Simulation summary

With harmonic transition-state theory on optB88-vdW//rev-vdW-DF2, we obtain for the reaction Mo(N(CH3)2)4* → Mo(N(CH3)2)3* + N(CH3)2* on Mo(110) precovered with 1.7 N(CH3)2 per nm² (surface cell area 1.75 nm²) (remark: the same calculation in rev-vdW-DF2 missed its lab check on clean surfaces' barriers; may be too fast, as any rise to the separated fragments isn't counted) a log10 of the forward rate constant in s⁻¹ (200 °C) of 12.3, a log10 of the forward rate constant in s⁻¹ (300 °C) of 12.4, a log10 of the forward rate constant in s⁻¹ (400 °C) of 12.5 and a log10 of the reaction probability per collision from the gas (300 °C, if the layer doesn't block it) of 0.0.

With harmonic transition-state theory on rev-vdW-DF2, we obtain for the reaction cyclo[C(CH2CH3)CH(O)CHCHCHCH]* + O* → cyclo[C(CH2CH2)CH(O)CHCHCHCH]* + OH* on Ru(10-15) (remark: this method missed its lab check on barriers) a log10 of the forward rate constant in s⁻¹ (200 °C, per site at unit coverages) of -3.8, a log10 of the forward rate constant in s⁻¹ (300 °C, per site at unit coverages) of -0.9, a log10 of the forward rate constant in s⁻¹ (400 °C, per site at unit coverages) of 1.1 and a log10 of the backward rate constant in s⁻¹ (300 °C, per site at unit coverages) of -0.7.